Relaxed structures from a DFT study of interstitial H near the interface of HfO2 on GaN(0001)

They can include metastable forms and reference structures, such as a clean host or a free molecule. Learned potentials proposed many of the starting structures, and made any amorphous part.

A periodic cell (Ga75H5Hf36N75O73, net moment 1 μB), relaxed in r2SCAN:
264
Lattice="11.4785 0 0 -0.4415 11.47 0 0.3635 -0.1144 23.3649" pbc="T T T"
N 6.707 0.439 0.059
N 8.947 2.616 0.074
N 5.768 3.414 0.054
N 2.555 4.003 0.088
N 10.964 4.737 0.131
N 4.887 6.404 0.089
N 1.815 7.044 0.093
N 10.241 7.883 0.083
N 0.974 10.28 0.121
N 0.56 1.603 0.174
N 6.956 8.636 0.154
N 4.042 9.456 0.244
N 7.999 5.652 0.263
N 9.3 10.938 0.297
N 3.645 1.024 0.381
Ga 4.359 4.588 0.71
Ga 0.541 8.446 0.704
Ga 8.801 9.087 0.698
Ga 8.474 0.869 0.783
Ga 10.725 2.929 0.824
Ga 7.541 3.803 0.779
Ga 1.243 5.284 0.778
Ga 9.824 6.117 0.823
Ga 3.519 7.596 0.846
Ga 5.842 10.111 0.783
Ga 5.383 1.664 0.853
Ga 2.218 2.251 0.902
Ga 2.675 10.722 0.911
Ga 6.619 6.86 0.963
Ga -0.379 11.412 0.98
N 8.446 0.78 2.74
N 7.561 3.834 2.744
N 4.427 4.599 2.705
N 1.342 5.345 2.742
N 0.495 8.418 2.698
N 8.855 9.153 2.696
N 5.788 9.99 2.733
N 5.362 1.567 2.786
N 2.248 2.287 2.832
N 10.663 3.023 2.786
N 9.763 6.119 2.771
N 6.648 6.876 2.849
N 3.564 7.656 2.77
N 2.695 10.707 2.827
N 11.077 11.436 2.876
Ga 6.687 0.287 3.41
Ga 3.597 1.031 3.436
Ga 8.886 2.553 3.411
Ga 5.783 3.36 3.393
Ga 2.679 4.09 3.404
Ga 11.073 4.823 3.413
Ga 8.009 5.604 3.433
Ga 4.865 6.359 3.423
Ga 1.782 7.129 3.391
Ga 10.201 7.913 3.377
Ga 7.106 8.692 3.402
Ga 4.039 9.438 3.417
Ga 9.283 10.928 3.41
Ga 0.485 1.768 3.471
Ga 0.936 10.157 3.456
N 5.793 3.328 5.345
N 10.201 7.903 5.347
N 6.686 0.251 5.354
N 3.591 1.014 5.373
N 0.486 1.776 5.407
N 8.887 2.542 5.371
N 2.693 4.084 5.361
N 11.081 4.834 5.373
N 8 5.61 5.379
N 4.894 6.374 5.366
N 1.802 7.132 5.353
N 7.114 8.669 5.355
N 4.034 9.421 5.362
N 0.933 10.175 5.396
N 9.309 10.941 5.362
Ga 11.516 -0.015 6.011
Ga 8.447 0.752 6.012
Ga 5.365 1.53 5.974
Ga 2.261 2.292 5.995
Ga 10.646 3.059 6.037
Ga 7.563 3.821 5.998
Ga 4.463 4.59 5.992
Ga 1.365 5.351 6.011
Ga 9.769 6.122 6.013
Ga 6.665 6.889 6.004
Ga 3.566 7.643 6.006
Ga 0.477 8.393 6.025
Ga 8.877 9.165 6.022
Ga 5.796 9.938 6.006
Ga 2.707 10.694 6.003
N 5.377 1.508 7.913
N 2.269 2.284 7.938
N 7.576 3.812 7.95
N 4.479 4.585 7.936
N 11.524 -0.002 7.962
N 8.456 0.736 7.968
N 10.662 3.059 8.01
N 1.371 5.347 7.98
N 9.767 6.116 7.978
N 6.665 6.89 7.967
N 3.567 7.639 7.966
N 0.474 8.393 7.984
N 8.88 9.168 7.982
N 5.793 9.926 7.953
N 2.706 10.691 7.95
Ga 3.612 1.016 8.542
Ga 5.798 3.288 8.537
Ga 6.681 0.23 8.59
Ga 0.523 1.765 8.606
Ga 8.885 2.517 8.585
Ga 2.719 4.064 8.553
Ga 11.085 4.859 8.644
Ga 7.993 5.608 8.583
Ga 4.896 6.368 8.597
Ga 1.808 7.132 8.616
Ga 7.116 8.675 8.639
Ga 4.034 9.422 8.597
Ga 0.929 10.194 8.57
Ga 9.342 10.939 8.643
Ga 10.183 7.894 8.653
N 6.693 0.211 10.537
N 3.641 1.018 10.47
N 5.81 3.263 10.464
N 2.761 4.047 10.493
N 7.973 5.596 10.537
N 0.928 10.204 10.509
N 0.562 1.771 10.586
N 8.89 2.49 10.562
N 4.874 6.364 10.568
N 1.791 7.124 10.607
N 10.175 7.89 10.616
N 7.108 8.688 10.596
N 4.023 9.425 10.555
N 9.372 10.939 10.611
N 11.099 4.865 10.662
Ga 7.545 3.792 11.049
Ga 2.368 2.277 11.133
Ga 10.67 3.037 11.083
Ga 4.525 4.538 11.125
Ga 1.462 5.284 11.148
Ga 6.664 6.902 11.142
Ga 0.458 8.454 11.128
Ga 2.7 10.727 11.081
Ga 8.437 0.676 11.163
Ga 5.394 1.502 11.169
Ga 3.561 7.665 11.189
Ga 11.572 -0.014 11.26
Ga 9.697 6.126 11.299
Ga 5.762 9.95 11.27
Ga 8.869 9.168 11.356
O 10.601 2.806 12.942
O 7.513 3.67 12.922
H 8.842 9.258 12.908
O 2.506 11.035 12.868
O 5.381 1.285 12.977
O 2.519 2.396 13.036
O 4.821 4.223 12.953
O 2.084 5.261 12.961
O 6.409 6.894 12.99
O 0.628 8.634 13.006
O 0.333 0.087 13.139
O 8.314 0.605 13.09
O 9.238 6.224 13.076
O 3.392 7.871 13.085
O 5.625 9.938 13.134
Hf 8.812 2.466 13.896
Hf 1.549 7.048 13.883
Hf 0.71 1.934 13.984
Hf 6.464 5.101 14.087
Hf 3.929 0.823 14.17
Hf 5.142 8.032 14.175
Hf 3.368 4.343 14.343
Hf 1.235 10.2 14.329
O 4.72 6.027 14.627
Hf 6.881 11.082 14.605
O 11.457 5.974 14.675
O 6.827 8.997 14.947
Hf 9.448 6.171 15.003
O 8.947 4.094 15.063
O 1.888 0.808 15.161
O 1.501 3.403 15.223
O 3.089 10.436 15.167
O 10.468 1.844 15.379
O 2.432 5.922 15.431
O 7.745 1.686 15.499
O 3.999 2.526 15.467
O 1.451 8.274 15.484
O 5.572 0.371 15.554
O 7.454 6.32 15.57
O 6.054 4.088 15.786
O -0.147 10.161 15.789
O 8.557 10.718 15.856
O 4.307 8.362 16.118
O 9.725 7.933 16.211
Hf 0.721 4.954 16.322
Hf 7.858 8.827 16.607
Hf 10.72 0.175 16.664
Hf 6.027 2.206 16.695
O 10.026 5.249 16.839
Hf 4.203 10.372 16.847
Hf 9.397 3.136 16.904
Hf 2.535 2.209 17.048
Hf 3.019 7.106 17.017
O 6.254 10.128 17.123
Hf 0.025 8.585 17.151
O 4.687 5.858 17.325
O 2.463 4.363 17.366
Hf 6.716 5.434 17.412
O 0.852 1.202 17.547
O 0.748 6.587 17.546
O 7.563 3.414 17.581
O 11.416 3.623 17.64
O 3.55 0.487 17.71
O 6.961 7.479 17.879
O 2.101 8.892 17.861
O 9.816 1.423 18.041
O 4.437 2.794 18.112
O 10.703 10.196 18.192
O 6.136 0.885 18.347
O 8.267 9.557 18.622
Hf 3.871 4.696 18.795
O 8.468 5.743 18.774
Hf 10.454 5.578 18.851
O 4.449 9.844 18.851
O 3.149 6.736 19.119
O 10.37 7.627 19.108
Hf 6.428 10.524 19.132
Hf 11.54 2.248 19.193
O 5.904 4.799 19.238
O 2.13 2.717 19.312
Hf 4.342 1.057 19.616
O 10.073 3.697 19.635
Hf 8.061 7.566 19.616
Hf 2.886 8.921 19.712
Hf 9.697 10.455 19.937
O 11.41 0.566 20.338
O 8.393 0.118 20.407
O 6.508 8.834 20.35
O 2.399 10.718 20.381
O 5.746 -0.017 20.742
O 5.559 2.437 20.691
O 1.384 5.13 20.708
O 1.377 7.884 20.809
O 3.928 4.677 20.943
O 9.074 8.743 21.009
Hf 6.182 4.31 21.146
O 10.088 5.886 21.052
O 7.007 6.373 21.124
O 7.951 3.344 21.244
O 4.051 8.001 21.215
O 11.227 9.845 21.215
O 2.966 1.483 21.323
O 11.689 2.866 21.287
Hf 10.87 7.816 21.306
Hf 2.155 3.347 21.415
Hf 2.68 6.433 21.385
Hf 7.128 1.278 21.463
Hf 1.455 -0.047 21.622
Hf 10.001 3.913 21.672
Hf 5.956 7.844 21.945
H 8.268 5.764 22.634
H 4.163 9.466 22.623
H 9.761 10.849 22.65
H 3.94 0.981 22.725

A periodic cell (Ga75H5Hf36N75O73, net moment 1 μB), relaxed in r2SCAN:
264
Lattice="11.4785 0 0 -0.4415 11.47 0 0.3635 -0.1144 23.3649" pbc="T T T"
N 6.722 0.482 0.062
N 0.604 1.721 0.133
N 8.931 2.677 0.083
N 5.752 3.489 0.053
N 2.559 4.079 0.145
N 4.848 6.486 0.144
N 10.247 7.935 0.096
N 0.974 10.339 0.12
N 10.934 4.795 0.157
N 1.811 7.21 0.239
N 6.994 8.697 0.182
N 4.153 9.439 0.184
N 3.655 1.071 0.325
N 7.987 5.704 0.263
N 9.332 11.011 0.294
Ga 4.357 4.669 0.737
Ga 8.807 9.15 0.703
Ga 8.479 0.922 0.788
Ga 5.39 1.717 0.827
Ga 10.705 2.996 0.83
Ga 7.526 3.86 0.786
Ga 1.216 5.345 0.764
Ga 9.802 6.177 0.841
Ga 0.436 8.595 0.842
Ga 5.834 10.146 0.83
Ga 2.789 10.687 0.764
Ga 2.263 2.3 0.932
Ga 3.573 7.737 0.934
Ga 0.1 0.048 0.963
Ga 6.624 6.925 0.957
N 8.461 0.829 2.743
N 4.435 4.649 2.725
N 1.343 5.413 2.731
N 8.871 9.207 2.707
N 2.719 10.742 2.75
N 5.372 1.609 2.767
N 2.263 2.331 2.846
N 10.671 3.073 2.79
N 7.562 3.879 2.75
N 9.758 6.172 2.787
N 3.562 7.7 2.841
N 0.479 8.482 2.774
N 5.813 10.04 2.782
N 0.058 0.033 2.859
N 6.654 6.924 2.853
Ga 6.702 0.339 3.417
Ga 3.612 1.05 3.411
Ga 8.892 2.601 3.414
Ga 5.783 3.397 3.395
Ga 2.682 4.145 3.402
Ga 11.076 4.877 3.413
Ga 8.004 5.648 3.442
Ga 4.878 6.403 3.444
Ga 1.781 7.179 3.424
Ga 10.186 7.96 3.418
Ga 7.122 8.735 3.414
Ga 4.048 9.496 3.422
Ga 0.971 10.237 3.449
Ga 9.303 10.979 3.407
Ga 0.495 1.823 3.478
N 5.798 3.356 5.348
N 6.698 0.286 5.361
N 3.6 1.038 5.358
N 0.493 1.81 5.41
N 8.895 2.575 5.373
N 2.696 4.119 5.36
N 11.086 4.868 5.376
N 8.004 5.639 5.388
N 4.904 6.404 5.384
N 1.804 7.162 5.377
N 10.201 7.933 5.374
N 7.126 8.697 5.368
N 4.041 9.456 5.371
N 0.946 10.215 5.392
N 9.323 10.972 5.362
Ga 11.526 0.017 6.012
Ga 8.458 0.783 6.012
Ga 5.371 1.557 5.972
Ga 2.273 2.319 5.985
Ga 10.653 3.091 6.04
Ga 7.567 3.848 6.001
Ga 4.468 4.619 5.994
Ga 1.368 5.378 6.022
Ga 9.772 6.148 6.026
Ga 6.673 6.918 6.019
Ga 3.575 7.675 6.012
Ga 0.483 8.43 6.028
Ga 8.881 9.199 6.036
Ga 5.805 9.967 6.006
Ga 2.718 10.724 6.008
N 5.384 1.52 7.911
N 2.278 2.296 7.932
N 4.484 4.599 7.937
N 11.531 0.01 7.963
N 8.465 0.749 7.967
N 10.668 3.074 8.015
N 7.581 3.825 7.953
N 1.376 5.358 7.988
N 9.772 6.129 7.989
N 6.672 6.902 7.981
N 3.574 7.651 7.973
N 0.478 8.406 7.987
N 8.885 9.183 7.994
N 5.801 9.936 7.955
N 2.713 10.7 7.952
Ga 3.619 1.024 8.533
Ga 5.802 3.301 8.532
Ga 6.691 0.239 8.583
Ga 0.531 1.776 8.602
Ga 8.889 2.528 8.585
Ga 2.727 4.074 8.552
Ga 7.997 5.619 8.592
Ga 4.902 6.378 8.604
Ga 1.814 7.144 8.618
Ga 7.121 8.685 8.65
Ga 4.044 9.431 8.599
Ga 0.935 10.202 8.567
Ga 9.347 10.952 8.646
Ga 11.09 4.872 8.652
Ga 10.187 7.907 8.66
N 6.703 0.201 10.53
N 3.65 1.005 10.457
N 5.812 3.265 10.459
N 2.77 4.039 10.492
N 7.977 5.592 10.544
N 0.933 10.189 10.504
N 0.567 1.762 10.588
N 8.893 2.485 10.564
N 4.879 6.36 10.577
N 1.798 7.117 10.609
N 10.178 7.888 10.627
N 7.113 8.681 10.609
N 4.034 9.418 10.559
N 9.375 10.935 10.614
N 11.104 4.864 10.672
Ga 7.547 3.788 11.047
Ga 5.404 1.498 11.139
Ga 2.381 2.265 11.116
Ga 10.673 3.034 11.071
Ga 4.529 4.534 11.136
Ga 1.472 5.276 11.149
Ga 0.465 8.442 11.133
Ga 2.705 10.716 11.063
Ga 11.578 -0.033 11.246
Ga 8.44 0.67 11.166
Ga 6.667 6.894 11.156
Ga 3.565 7.66 11.195
Ga 9.698 6.123 11.31
Ga 5.769 9.945 11.278
Ga 8.872 9.166 11.363
O 5.414 1.259 12.942
O 10.598 2.78 12.93
O 7.503 3.637 12.916
H 8.834 9.268 12.918
O 2.515 10.974 12.858
O 2.545 2.313 13.006
O 4.834 4.206 12.965
O 2.117 5.234 12.955
O 6.406 6.853 13.006
O 0.632 8.594 13.015
O 0.346 0.015 13.129
O 8.317 0.574 13.103
O 9.209 6.221 13.083
O 3.39 7.844 13.094
O 5.65 9.908 13.146
Hf 0.705 1.873 13.923
Hf 8.816 2.436 13.881
Hf 1.543 6.995 13.884
Hf 3.978 0.754 14.112
Hf 6.474 5.064 14.106
Hf 5.128 7.981 14.191
Hf 1.251 10.14 14.334
Hf 3.378 4.292 14.36
Hf 6.923 10.994 14.615
O 11.436 5.929 14.654
O 4.729 5.997 14.654
O 8.898 4.081 15.037
Hf 9.433 6.153 15.009
O 6.816 8.932 14.974
O 1.474 3.372 15.079
O 1.912 0.78 15.16
O 3.118 10.385 15.153
O 10.472 1.779 15.337
O 4.037 2.436 15.406
O 2.42 5.865 15.426
O 5.622 0.308 15.536
O 7.786 1.68 15.544
O 1.462 8.227 15.493
O 7.439 6.321 15.637
O 6.014 4.05 15.8
O -0.115 10.136 15.803
O 8.557 10.633 15.883
O 4.284 8.295 16.151
Hf 0.695 4.844 16.27
O 9.716 7.883 16.251
Hf 10.689 0.127 16.659
Hf 6.058 2.147 16.685
Hf 7.806 8.689 16.668
O 9.991 5.209 16.817
Hf 4.235 10.306 16.834
Hf 2.534 2.009 16.889
Hf 9.345 3.077 16.876
Hf 2.98 7.023 17.018
O 6.264 10.062 17.139
O 2.472 4.114 17.194
Hf 0.028 8.533 17.171
O 4.571 5.754 17.35
Hf 6.625 5.408 17.447
O 11.35 3.51 17.525
O 0.767 6.473 17.48
O 0.869 1.162 17.597
O 7.529 3.399 17.6
O 3.528 0.351 17.694
O 2.07 8.771 17.927
O 9.787 1.392 18.015
O 6.804 7.445 17.973
O 4.351 2.598 18.125
O 10.679 10.165 18.171
O 6.156 0.831 18.333
O 8.251 9.455 18.649
O 8.411 5.801 18.741
Hf 3.755 4.435 18.755
Hf 10.382 5.632 18.779
O 4.432 9.842 18.872
O 2.982 6.471 19.146
O 10.619 7.636 19.093
Hf 6.452 10.474 19.14
Hf 11.525 2.294 19.187
O 5.809 4.686 19.223
O 1.929 3.145 19.454
Hf 4.381 0.92 19.628
O 10.084 3.774 19.595
Hf 7.893 7.506 19.781
Hf 2.841 8.959 19.763
Hf 9.708 10.408 19.915
O 11.435 0.545 20.281
O 8.419 0.084 20.383
O 6.475 8.87 20.446
O 2.424 10.748 20.388
O 5.561 2.357 20.715
O 5.793 -0.074 20.751
O 3.861 4.521 20.918
O 1.447 7.888 20.929
O 9.937 5.951 21.01
O 9.101 8.683 20.969
Hf 6.14 4.275 21.144
Hf 2.817 6.276 21.139
O 4.02 7.954 21.103
O 2.882 1.524 21.18
O 7.935 3.347 21.215
O 1.224 5.201 21.164
O 6.811 6.386 21.176
O 11.24 9.823 21.191
O 11.515 2.807 21.31
Hf 10.911 7.775 21.288
Hf 7.157 1.247 21.45
Hf 1.435 -0.037 21.597
Hf 1.971 3.318 21.567
Hf 9.939 3.969 21.652
Hf 5.764 8.043 22.093
H 8.236 5.819 22.636
H 9.766 10.92 22.643
H 3.96 1.064 22.674
H 1.998 7.565 22.703

A periodic cell (Ga75H5Hf36N75O73, charge -1), relaxed in r2SCAN:
264
Lattice="11.4785 0 0 -0.4415 11.47 0 0.3635 -0.1144 23.3649" pbc="T T T"
N 6.708 0.428 0.076
N 8.963 2.625 0.106
N 5.773 3.389 0.092
N 2.576 3.975 0.14
N 10.983 4.741 0.145
N 4.891 6.393 0.12
N 1.827 7.04 0.079
N 10.245 7.885 0.087
N 0.573 1.649 0.231
N 6.992 8.649 0.194
N 4.157 9.354 0.216
N 0.963 10.28 0.197
N 8.005 5.649 0.271
N 9.325 10.95 0.305
N 3.674 0.981 0.42
Ga 4.372 4.585 0.72
Ga 0.554 8.44 0.693
Ga 8.812 9.098 0.693
Ga 8.477 0.864 0.767
Ga 10.742 2.943 0.846
Ga 7.545 3.8 0.778
Ga 1.269 5.289 0.773
Ga 9.834 6.119 0.813
Ga 5.831 10.081 0.831
Ga 2.787 10.596 0.781
Ga 5.398 1.639 0.882
Ga 2.249 2.208 0.935
Ga 6.625 6.879 0.933
Ga 3.533 7.611 0.858
Ga -0.348 11.437 0.971
N 8.464 0.776 2.745
N 4.443 4.587 2.727
N 0.509 8.398 2.708
N 8.88 9.152 2.71
N 5.384 1.553 2.819
N 10.673 3.027 2.815
N 7.572 3.829 2.758
N 1.357 5.334 2.755
N 9.774 6.116 2.776
N 6.663 6.869 2.844
N 3.57 7.629 2.803
N 5.823 9.985 2.796
N 2.728 10.675 2.78
N 2.272 2.271 2.869
N -0.387 11.437 2.89
Ga 6.713 0.28 3.426
Ga 3.613 0.986 3.416
Ga 8.898 2.547 3.409
Ga 5.795 3.349 3.398
Ga 2.694 4.078 3.405
Ga 11.086 4.824 3.412
Ga 8.018 5.602 3.423
Ga 4.884 6.349 3.419
Ga 1.794 7.117 3.396
Ga 10.22 7.91 3.372
Ga 7.131 8.678 3.401
Ga 4.055 9.422 3.399
Ga 0.969 10.154 3.411
Ga 9.305 10.926 3.404
Ga 0.499 1.761 3.471
N 6.703 0.245 5.374
N 3.603 0.996 5.371
N 0.494 1.77 5.415
N 8.896 2.534 5.378
N 5.804 3.32 5.357
N 2.703 4.078 5.37
N 11.09 4.831 5.382
N 8.012 5.603 5.381
N 4.91 6.364 5.373
N 1.812 7.12 5.366
N 10.212 7.895 5.353
N 7.132 8.656 5.366
N 4.047 9.409 5.364
N 0.949 10.166 5.379
N 9.32 10.933 5.368
Ga 11.532 -0.028 5.995
Ga 8.462 0.745 6.015
Ga 5.374 1.519 5.97
Ga 2.275 2.278 5.981
Ga 10.657 3.053 6.033
Ga 7.574 3.815 5.996
Ga 4.473 4.584 5.991
Ga 1.374 5.343 6.013
Ga 9.778 6.117 6.013
Ga 6.677 6.879 6.005
Ga 3.58 7.635 5.999
Ga 0.49 8.389 6.015
Ga 8.89 9.157 6.022
Ga 5.808 9.925 5.998
Ga 2.719 10.677 5.992
N 5.385 1.499 7.912
N 2.277 2.276 7.93
N 4.486 4.578 7.937
N 2.714 10.676 7.945
N 11.533 -0.015 7.953
N 8.467 0.727 7.971
N 10.668 3.054 8.011
N 7.585 3.805 7.95
N 1.377 5.338 7.983
N 9.774 6.108 7.982
N 6.674 6.879 7.971
N 3.576 7.629 7.965
N 0.482 8.384 7.979
N 8.891 9.158 7.986
N 5.802 9.913 7.951
Ga 3.615 1.004 8.529
Ga 5.806 3.281 8.531
Ga 6.691 0.218 8.584
Ga 0.529 1.753 8.595
Ga 8.891 2.509 8.586
Ga 2.725 4.054 8.55
Ga 11.092 4.852 8.647
Ga 8 5.599 8.591
Ga 4.903 6.361 8.6
Ga 1.817 7.125 8.614
Ga 7.124 8.665 8.64
Ga 4.043 9.411 8.597
Ga 0.936 10.183 8.567
Ga 9.352 10.931 8.644
Ga 10.194 7.886 8.656
N 6.698 0.2 10.529
N 3.637 1.009 10.451
N 5.814 3.259 10.455
N 2.761 4.04 10.487
N 7.976 5.587 10.543
N 0.93 10.191 10.504
N 0.56 1.76 10.569
N 8.891 2.482 10.556
N 4.877 6.358 10.567
N 1.797 7.117 10.597
N 10.184 7.879 10.619
N 7.115 8.678 10.594
N 4.029 9.415 10.554
N 9.375 10.932 10.609
N 11.103 4.857 10.662
Ga 5.391 1.495 11.142
Ga 2.365 2.266 11.126
Ga 10.671 3.026 11.08
Ga 7.547 3.78 11.06
Ga 4.525 4.529 11.124
Ga 0.468 8.443 11.14
Ga 2.704 10.719 11.076
Ga 8.438 0.669 11.172
Ga 1.468 5.281 11.153
Ga 6.665 6.894 11.157
Ga 3.563 7.657 11.205
Ga 11.577 -0.025 11.262
Ga 9.698 6.117 11.315
Ga 5.769 9.941 11.279
Ga 8.874 9.159 11.356
O 5.358 1.285 12.938
O 10.6 2.789 12.929
O 7.518 3.656 12.925
O 4.813 4.222 12.942
H 8.85 9.249 12.907
O 2.49 11.031 12.853
O 2.49 2.388 13.009
O 2.071 5.268 12.962
O 6.408 6.89 12.995
O 0.634 8.611 13.014
O 0.324 0.068 13.133
O 8.309 0.597 13.09
O 9.247 6.221 13.088
O 3.389 7.859 13.089
O 5.648 9.915 13.134
Hf 8.821 2.452 13.919
Hf 1.541 7.033 13.935
Hf 0.7 1.92 13.983
Hf 6.465 5.086 14.097
Hf 3.936 0.808 14.154
Hf 5.131 8.018 14.204
Hf 3.367 4.348 14.346
Hf 1.242 10.184 14.347
O 4.715 6.017 14.62
Hf 6.908 11.056 14.63
O 11.447 5.962 14.698
Hf 9.434 6.168 15.032
O 6.815 8.98 14.986
O 1.902 0.793 15.141
O 8.959 4.082 15.066
O 3.117 10.402 15.122
O 1.489 3.397 15.207
O 10.476 1.824 15.37
O 3.989 2.539 15.396
O 5.597 0.368 15.502
O 7.776 1.675 15.524
O 2.429 5.905 15.47
O 1.451 8.271 15.512
O 7.437 6.297 15.575
O 6.047 4.068 15.767
O -0.129 10.154 15.814
O 8.571 10.699 15.859
O 4.284 8.339 16.136
O 9.698 7.923 16.218
Hf 0.699 4.929 16.356
Hf 10.725 0.162 16.683
Hf 6.005 2.187 16.698
Hf 7.851 8.825 16.663
Hf 4.225 10.364 16.825
Hf 9.37 3.109 16.928
O 9.978 5.235 16.869
Hf 2.531 2.197 16.973
Hf 2.979 7.112 17.088
O 6.255 10.164 17.119
Hf 0.008 8.576 17.208
O 4.646 5.813 17.315
O 2.407 4.305 17.394
Hf 6.666 5.428 17.432
O 3.629 0.545 17.516
O 0.866 1.195 17.539
O 0.705 6.565 17.55
O 7.535 3.413 17.589
O 11.384 3.583 17.639
O 6.917 7.477 17.901
O 1.999 8.855 17.941
O 4.45 2.828 18.037
O 9.821 1.405 18.055
O 10.634 10.186 18.197
O 6.109 0.905 18.344
O 8.2 9.571 18.659
Hf 3.819 4.674 18.83
O 8.402 5.746 18.839
O 4.409 9.8 18.813
Hf 10.38 5.577 18.878
O 3.098 6.637 19.105
O 10.322 7.617 19.113
Hf 11.573 2.22 19.217
Hf 6.36 10.552 19.158
O 5.866 4.822 19.253
O 2.269 2.602 19.355
Hf 4.229 1.162 19.55
O 10.063 3.657 19.642
Hf 7.937 7.575 19.704
Hf 2.781 9.145 19.817
O 2.231 11.086 19.778
Hf 9.648 10.479 19.956
O 11.387 0.551 20.334
O 8.32 0.146 20.422
O 6.447 8.904 20.422
O 1.431 5.007 20.645
O 5.641 0.031 20.715
O 5.506 2.497 20.688
O 1.283 7.785 20.699
O 3.935 4.677 20.992
O 9.038 8.757 21.02
O 10.091 5.851 21.073
O 3.979 7.968 21.105
O 11.239 9.811 21.146
Hf 6.154 4.385 21.164
O 6.892 6.452 21.173
O 0.221 2.848 21.293
O 7.921 3.367 21.275
Hf 2.629 6.435 21.295
Hf 10.826 7.808 21.288
O 3 1.423 21.429
Hf 7.024 1.299 21.464
Hf 2.176 3.287 21.491
Hf 1.172 11.274 21.521
H 2.375 9.793 21.598
Hf 9.993 3.873 21.673
Hf 5.754 8.017 22.034
H 8.267 5.758 22.641
H 9.809 10.872 22.66
H 3.974 0.978 22.766
